compound, case, functional, remark, ⁷³Ge principal hyperfine coupling constant of smallest magnitude [MHz], "principal HFCC A(⁷³Ge), intermediate in magnitude [MHz]", largest-magnitude principal value of the ⁷³Ge hyperfine tensor [MHz]
Ge, "substitutional vanadium atom, at the measured lattice, charge -1, spin 1, about Td symmetry, nucleus: Ge with 4 Ge at 2.44 to 2.45 Å, 6.19 Å from the atom with the most spin, mean of 12 alike", hybrid DFT (HSE06), the isotropic part lacks core polarization, 1.28, 1.32, 1.66